Simulation summary

the aqueous cleavage of the Ta-O bond of TaO(OH)2-OTaO(OH)2 (a cluster model of Ta2O5) by HF, 2 further explicit waters, etchant at 1 mol/L, an alternative to the lowest path found, a path on which the metal first binds the new group
functional: LC-ωPBE-D3(BJ)/SMD//B3LYP-D4
remark: this method missed its lab check; the metal has fewer neighbors than in many solids, so may react far more easily than its film; the metal may hold too few waters; ωB97M-V's barriers on metals are below measured ones; forms with a further bridge, which can be much lower, were left out
activation free energy at 25 °C (largest rise from the reactants or any earlier minimum): 71.5 kJ mol⁻¹

zircon (ZrSiO4), F–Al defect pair (F_O–Al_Si), charge -1, spin 1/2, about Cs symmetry, nucleus: O with 1 Si at 1.62 Å and 2 Zr at 2.14 to 2.27 Å, 2.27 Å from the atom with the most spin
functional: r²SCAN on HSE06 geometries
¹⁷O quadrupole coupling constant: -2.89 MHz
site spin magnetisation (Voronoi-cell integration): 0.006 electrons

rutile TiO2 in P42/mnm, Tc on Ti's site, charge -1, spin 1, about D2h symmetry, nucleus: O with 3 Ti at 1.93 to 1.99 Å, 5.39 Å from the atom with the most spin, mean of 4 alike
functional: r²SCAN on HSE06 geometries
remark: in a test radical the isotropic part was over 25% off the all-electron value
¹⁷O isotropic hyperfine coupling constant: -0.29 MHz
anisotropic part b of the ¹⁷O hyperfine interaction (A∥ = a_iso + 2b): -0.19 MHz

sixth transition state in the aqueous cleavage of the Ge-O bond of Ge(OH)3-OGe(OH)3 (a cluster model of GeO2) by oxalic acid, 3 further explicit waters, etchant at 1 mol/L, associative path; at this point: Ge-O breaks
functional: B3LYP-D4/C-PCM
remark: the vibrations don't confirm a saddle
Ge–O distance to the leaving group: 3.104 angstrom
imag. freq. (abs. value): 30 cm^-1

hydrolytic cleavage of the titanium–oxygen bond of the TiO2 model compound Ti(OH)3-OTi(OH)3 by H3O⁺ in aqueous acid, 2 more waters included explicitly, 1 mol dm⁻³ etchant, proceeds by hydrolysis
functional: ωB97M-V/C-PCM//B3LYP-D4
remark: this method missed its lab check; the change with temperature is unreliable; the metal has fewer neighbors than in many solids, so may react far more easily than its film; the metal may hold too few waters; ωB97M-V's barriers on metals are below measured ones; forms with a further bridge, which can be much lower, were left out
common logarithm of the transition-state theory (TST) rate per bond per second in 1 molar etchant at 80 °C: 7.7
common logarithm of the transition-state theory (TST) rate per bond per second in 1 molar etchant at 160 °C: 8.8

alpha-Al2O3, C-on-O substitution (C_O), charge +4, atom: Al with 5 O at 1.73 to 2.26 Å and 1 C at 2.16 Å, 2.1 Å from the defect
functional: r2SCAN
remark: metastable, as the same atoms form a lower defect
ground-state Bader charge of Al: 2.48 e
change in Al Bader charge relative to the perfect crystal: -0.03 e

ordered Ga0.75Al0.25P in P-43m, Pd-on-Ga substitution (Pd_Ga), atomically ordered alloy
functional: HSE06
emission linewidth at 300 K for electron capture by the 0 charge state: 0.25 eV

m-HfO2, Si–La defect pair (Si_Hf–La_Hf), charge -1, C1 symmetry, local vibrational mode: the 3rd highest of 3
functional: r2SCAN
remark: the structure may be metastable in r2SCAN; may lie within the host's longitudinal optical band
normalized kinetic energy distribution (KED) weight in the mode for a neighboring O atom 1.67 Å away from the defect's Si: 0.29
proportion of the vibrational mode's kinetic energy localised on the silicon of the defect: 0.24
normalized kinetic energy distribution (KED) weight in the mode for a neighboring O atom 1.66 Å away from the defect's Si: 0.17

[Co(C3H4N2)(H2O)5]³⁺ in aqueous solution, octahedral, singlet, ligand bound by 1 ring N, protonated at ring N; ligand, in any protonation state: imidazole
functional: B3LYP-D4/C-PCM with 12 explicit outer waters
remark: a species may have a lower form
mean Co–N_ring bond distance: 1.915 angstrom
average Co–O_w bond distance: 1.921 angstrom
number of hydrogen bonds accepted from the solute by outer-shell water molecules: 10
number of solute–outer water hydrogen bonds with the solute as acceptor: 0.00

a-InGaZnO (In:Ga:Zn = 1:4:1), Ga atom (bonded to 5 O; to 6 O without the defect; 2.34 Å from the defect) at an O vacancy (charge +2; the missing O was bonded to 3 Ga; nearest metals Ga at 1.6 Å, Ga at 2.3 Å, Ga at 3.0 Å, Ga at 3.2 Å and Ga at 3.3 Å)
functional: LAK on r²SCAN geometries
remark: such values missed their lab check; a learned potential made the glass; includes a lasting rearrangement of the glass
⁷¹Ga C_Q: 7.0 MHz

Si–Si bond scission by OH⁻ in water for the silicon model cluster SiH2(SiH3)–SiH3, 1 extra explicit H2O, etchant concentration 1 mol/L, stepwise via adduct
functional: LC-ωPBE-D3(BJ)/SMD//B3LYP-D4
remark: this method missed its lab check; the change with temperature is unreliable; the vibrations don't confirm a saddle; with so few waters the barrier may be far off
common logarithm of the transition-state theory (TST) rate per bond per second in 1 molar etchant at 80 °C: 5.9

amorphous Si3N4 with NH2 and NH surface densities of 4.3 and 4.3 nm⁻², etch step (*N)2(*NH)Si(NH2) + HF(g) + NH3(g) → (*N)(*NH)SiF(NH2) + *NH + NH3(g) (HF breaking the Si-N back bond (to *N), with NH3 as the proton's relay), four-coordinate Si site, Si-N = 1.71/1.71/1.81/1.85 Å in the initial state, 1.81 Å bond dissociates, 1.16 nm² periodic cell
functional: RPBE//r²SCAN+rVV10
remark: r2SCAN+rVV10 missed its lab check on barriers; a lower path may exist; a proton is already shared or passed in the adsorbed state; its edge-sharing tetrahedra may be unusually reactive; one patch of a glass that a learned potential made; one site of one small amorphous model; the surface is metastable, as it has a lower form
activation energy from the adsorbed state: 2.22 eV

formation of Ru(CO)3* and CH2CHCHCH2* from Ru(CH2CHCHCH2)(CO)3* on ruthenium (0001) precovered with NH at an areal density of 7.5 × 10¹⁴ cm⁻², in-plane cell area 1.59 nm²
functional: harmonic transition-state theory on RPBE//rev-vdW-DF2
remark: a ligand is bound by another atom than usual; the layer has a lower arrangement that the search missed; no saddle, and the path may rise further; may be too fast, as any rise to the separated fragments isn't counted; the reactant is unbound in this method, so this means little
log10 of the forward rate constant in s⁻¹ at 200 °C: 10.4
log10 of the forward rate constant in s⁻¹ at 300 °C: 11.3
log10 of the forward rate constant in s⁻¹ at 400 °C: 11.9

a-InGaZnO (In:Ga:Zn = 3:2:1), O atom (bonded to 1 In, 1 Ga and 1 Zn; 3.99 Å from the defect) at interstitial H (charge +1; as a hydroxyl; nearest metals Zn at 2.4 Å, In at 2.5 Å, Zn at 2.5 Å, Ga at 2.6 Å and Zn at 2.7 Å)
functional: HSE06 on r²SCAN geometries
remark: such values missed their lab check; a learned potential made the glass
C_Q (e²qQ/h) of ¹⁷O: 5.66 MHz

In-Ga-O in the amorphous phase (In:Ga at. ratio 2:1), O atom (bonded to 1 In and 2 Ga at 1.86 to 2.26 Å), pristine, quenched model 7
functional: r2SCAN
remark: such values missed their lab check; a learned potential made the glass
C_Q (e²qQ/h) of ¹⁷O: -3.81 MHz
quadrupolar asymmetry: 0.42

α-AlF3(01-12) at its fivefold-coordinated site, ligand transfer F* + AlCl(CH3)2 → Cl* + AlF(CH3)2, which hands Cl to a top Al atom (originally bonded to 5 F; already with 1 Cl in place of as many F), surface area of 1.92 nm² per cell
functional: RPBE//r²SCAN+rVV10
remark: not checked against measurements
lowest bound-state energy found, referenced to the separated reactants: -1.33 eV

excess argon atom in a-Ti35Si22N43, in one cell, at the highest saddle of the easiest endless path, with nearby atoms Ti 2.49, N 2.51, Ti 2.52, N 2.56, Si 2.56, Si 2.63, N 2.68, N 2.68, N 2.78, Ti 3.00 Å away
functional: r2SCAN
remark: a learned potential made the glass
QTAIM charge on Ar: -0.16 e
approximate partial atomic volume of argon: 22.0 Å^3
change in the cell's magnetic moment on adding Ar: -1.03 Bohr magnetons
maximum host-atom displacement (N atom): 1.34 angstrom

interstitial H near the interface of Hf0.5Zr0.5O2/SiO2 on Si(001), 0.6 Å into the amorphous SiO2 from interface 2, the first interface of SiO2 with Hf0.5Zr0.5O2, bonded to 1 O at charge +1, bonded to 1 Hf at charge -1
functional: HSE06
remark: one site in one model; one charge is only metastable; the H stays a proton, with its electrons on the stack's own atoms; its depth differs with its charge; this method missed its lab check
(0/-1) charge transition level above the Si VBM: -0.36 eV
separation of the Si conduction-band bottom from the 0/-1 charge-state transition level, E_CBM − ε: 1.49 eV
(0/-1) charge transition level above the a-SiO2 VBM: 3.16 eV
separation between the amorphous SiO2 conduction-band edge and the 0/-1 trap level, E_C − E_t: 4.31 eV
(0/-1) charge transition level above the a-Hf0.5Zr0.5O2 VBM: 2.74 eV
separation between the amorphous Hf0.5Zr0.5O2 conduction-band edge and the 0/-1 trap level, E_C − E_t: 2.57 eV

3R-MoS2 in R3m, Er on Mo's site, with the pure elements as reservoirs
functional: rev-vdW-DF2 with HSE06 band edges
remark: the guest's 4f shell is frozen; not checked against measurements
formation energy for E_F in the middle of the band gap: 0.36 eV
equilibrium charge state for a mid-gap Fermi level: -1 e

wurtzite GaN in P6_3mc, Mn–Be defect pair (Mn_Ga–Be_Ga), charge -1, spin 2, about Cs symmetry, nucleus: N with 1 Be at 1.83 Å, 1 Mn at 1.92 Å and 2 Ga at 1.97 Å, 1.92 Å from the atom with the most spin
functional: r²SCAN on HSE06 geometries
remark: in a test radical the isotropic part was over 25% off the all-electron value
¹⁴N isotropic hyperfine coupling constant: -2.19 MHz
axial part b of the ¹⁴N hyperfine interaction (A∥ = a_iso + 2b): -1.88 MHz

monoclinic HfO2(010) sandwiched between TiN(001) electrodes with an excess of 7.5 O atoms/nm², added C atom (bonded to 1 O at 1.36 Å, 1 N at 1.42 Å and 2 Ti at 2.08 to 2.17 Å; 1.0 Å outside the electrode's outer plane) at C on O's site (1.0 Å outside the electrode's outer plane) in a stack
functional: LAK ΔSCF on r²SCAN geometries
remark: atoms' shifts narrowly missed their lab check; one small model of the interface; includes a wider rearrangement of the stack; atoms move off their sites; the oxide's binding energies are probably too high
C 1s BE (vs. E_F, calibrated to one measured line): 284.78 eV

the gas-phase oxidative addition Ir(CH2CHCH2)(CO)3 + CH4 → IrH(CH2CHCH2)(CH3)(CO)3
functional: transition-state theory with Eckart tunneling on ωB97M-V//ωB97X-D3(BJ)
remark: this method missed its lab check on rates; may be far slower at low pressure
log10 of the bimolecular rate constant in cm³/(molecule·s) at 100 °C (high-pressure limit): -34.7
log10 of the bimolecular rate constant in cm³/(molecule·s) at 200 °C (high-pressure limit): -30.0
log10 of the bimolecular rate constant in cm³/(molecule·s) at 300 °C (high-pressure limit): -26.9
log10 of the bimolecular rate constant in cm³/(molecule·s) at 400 °C (high-pressure limit): -24.7

Al(iPr-amd)I adsorbed on Al-terminated Ni2Al3(10-11), iPr-amd: N,N'-diisopropylacetamidinate
functional: RPBE//rev-vdW-DF2
remark: the same calculation in rev-vdW-DF2 missed its lab check; some starts fell apart, so it may be short-lived
formation energy w.r.t. Al(s) + CH4(g) + NH3(g) + HI(g) + H2(g): 6.41 eV

hydroxylated wurtzite ZnO(0001) surface with 5.6 OH per nm² in bridge sites, Cl atom (in ClF2; bonded to 2 F, and to O of the surface) of reacted ClF3 (split into ClF2 (on O and Zn) and F (on Zn)), adsorption density 0.92 nm⁻²
functional: HSE06 ΔSCF on r²SCAN+rVV10 geometries
remark: not checked against measurements; the slab has an unscreened polarization field; other products may be lower; less sure, as electrons probably drifted into a level that the hole pulls down
Cl 2p3/2 XPS peak shift in binding energy, referenced to Cl with 3 bonded F neighbours in ClF3 vapour: -5.87 eV